DFT results

Al(NH3)Br3 (space group R3m, rhombohedral) by rev-vdW-DF2 => D_calc 2.88 g/cm3, E_hull (compound itself excluded from the hull) 8 meV atom⁻¹
hexagonal Cu3P by r²SCAN+rVV10 => magnetization M 0.00 μB/atom